When the (001) surface of rock-salt HfC [Fm-3m] (9.3 Å film) is calculated with PBE, the average nearest-neighbor distance is 2.273 Å, the extent of the slab's atomic coordinates along the surface normal is 6.977 Å and the smallest interatomic separation is 2.229 Å. We ran PBE on the (11-20) ferroelectric LiNbO3 surface (film thickness 7.8 Å) and found that its average nearest-neighbor distance is 1.879 Å, its extent of the slab's atomic coordinates along the surface normal is 8.146 Å and its smallest interatomic separation is 1.769 Å.